free pair of neutral iron and tantalum atoms, lowest electronic state found, relative to the separated-atom limit
functional: scalar-relativistic r2SCAN
remark: not checked against measurements; lacks spin-orbit coupling, which matters here
interaction energy (1.6 Å apart): -0.152 eV
interaction energy (1.8 Å apart): -2.427 eV

an isolated pair of neutral Rb and Pt atoms, lowest electronic state found, relative to the separate atoms
functional: scalar-relativistic LDA
remark: not checked against measurements
interaction energy (0.8 Å apart): 619.5 eV
interaction energy (0.9 Å apart): 377.0 eV
interaction energy (1 Å apart): 231.2 eV

free pair of neutral scandium and chromium atoms, lowest electronic state found, relative to the separated-atom limit
functional: scalar-relativistic MP2
remark: not checked against measurements
interaction energy (0.6 Å apart): 531.8 eV
interaction energy (0.7 Å apart): 285.6 eV
interaction energy (0.8 Å apart): 162.7 eV
interaction energy (0.9 Å apart): 98.72 eV
interaction energy (1 Å apart): 58.71 eV
interaction energy (1.8 Å apart): -0.051 eV

free pair of neutral silicon and silver atoms, lowest electronic state found, relative to the separated-atom limit
functional: scalar-relativistic CCSD(T)
remark: not checked against measurements
interaction energy (1.2 Å apart): 39.19 eV
interaction energy (1.3 Å apart): 24.66 eV
interaction energy (1.4 Å apart): 15.34 eV
interaction energy (1.5 Å apart): 9.334 eV
interaction energy (1.6 Å apart): 5.314 eV
interaction energy (1.8 Å apart): 0.852 eV

free pair of neutral niobium and silver atoms, lowest electronic state found, relative to the separated-atom limit
functional: scalar-relativistic PBE0
remark: not checked against measurements
interaction energy (1.3 Å apart): 52.97 eV
interaction energy (1.4 Å apart): 34.51 eV
interaction energy (1.5 Å apart): 22.47 eV
interaction energy (1.6 Å apart): 14.57 eV
interaction energy (1.8 Å apart): 5.749 eV
interaction energy (2 Å apart): 1.736 eV

free pair of neutral phosphorus and germanium atoms, lowest electronic state found, relative to the separated-atom limit
functional: scalar-relativistic r2SCAN
remark: not checked against measurements
interaction energy (0.5 Å apart): 952.0 eV
interaction energy (0.6 Å apart): 536.7 eV
interaction energy (0.7 Å apart): 303.3 eV
interaction energy (0.8 Å apart): 180.2 eV
interaction energy (0.9 Å apart): 112.6 eV
interaction energy (1 Å apart): 72.72 eV

free pair of neutral rubidium and indium atoms, lowest electronic state found, relative to the separated-atom limit
functional: scalar-relativistic ωB97M-V
remark: not checked against measurements
interaction energy (2.2 Å apart): 3.131 eV
interaction energy (2.4 Å apart): 1.491 eV
interaction energy (2.6 Å apart): 0.599 eV
interaction energy (2.8 Å apart): 0.138 eV
interaction energy (3 Å apart): -0.164 eV

free pair of neutral antimony and iridium atoms, lowest electronic state found, relative to the separated-atom limit
functional: scalar-relativistic PBE0
remark: not checked against measurements; lacks spin-orbit coupling, which matters here
interaction energy (1.1 Å apart): 199.6 eV
interaction energy (1.2 Å apart): 128.7 eV
interaction energy (1.3 Å apart): 83.19 eV
interaction energy (1.4 Å apart): 52.68 eV
interaction energy (1.5 Å apart): 32.13 eV
interaction energy (1.6 Å apart): 18.74 eV

an isolated pair of neutral C and Ag atoms, lowest electronic state found, relative to the separate atoms
functional: scalar-relativistic Hartree-Fock
remark: not checked against measurements
interaction energy (0.45 Å apart): 797.5 eV
interaction energy (0.5 Å apart): 597.9 eV
interaction energy (0.6 Å apart): 337.7 eV
interaction energy (0.7 Å apart): 189.2 eV
interaction energy (0.8 Å apart): 108.4 eV
interaction energy (0.9 Å apart): 64.20 eV

free pair of neutral helium and sulfur atoms, lowest electronic state found, relative to the separated-atom limit
functional: scalar-relativistic ωB97M-V
remark: not checked against measurements
interaction energy (0.05 Å apart): 6614.0 eV
interaction energy (0.07 Å apart): 4239.2 eV
interaction energy (0.1 Å apart): 2536.6 eV
interaction energy (0.125 Å apart): 1787.9 eV
interaction energy (0.15 Å apart): 1321.1 eV
interaction energy (0.2 Å apart): 800.4 eV

free pair of neutral chromium and iridium atoms, lowest electronic state found, relative to the separated-atom limit
functional: scalar-relativistic CCSD(T)
remark: not checked against measurements; lacks spin-orbit coupling, which matters here
interaction energy (1.6 Å apart): 2.097 eV
interaction energy (1.8 Å apart): -1.395 eV

free pair of neutral zinc and strontium atoms, lowest electronic state found, relative to the separated-atom limit
functional: scalar-relativistic Hartree-Fock
remark: not checked against measurements
interaction energy (0.6 Å apart): 1036.3 eV
interaction energy (0.7 Å apart): 570.2 eV
interaction energy (0.8 Å apart): 329.1 eV
interaction energy (0.9 Å apart): 201.7 eV
interaction energy (1 Å apart): 129.8 eV
interaction energy (1.1 Å apart): 86.40 eV